DFT results

Calculations on FePt6Ni [P4/mmm] (-1% biaxial strain in the (001) plane) with DFT-PBEsol yield an electronic DOS in a window of about ±0.2 eV centered on the Fermi energy of 1.126 states/eV per atom, a largest atomic spin magnetic moment of 3.115 μ_B, an energy relative to the unstrained structure of 3.183 meV/atom and an average in-plane stress (tensile positive) of -3.626 GPa.
With EV93, we obtain for CmO2 [Fm-3m] (biaxially strained by -1.5% in the (111) plane) (remark: doubtful) an electronic DOS in a window of about ±0.2 eV centered on the Fermi energy of 0.654 states/eV per atom, an average vF of 1.944 10⁵ m/s and a near-EF spin polarization of 100 %.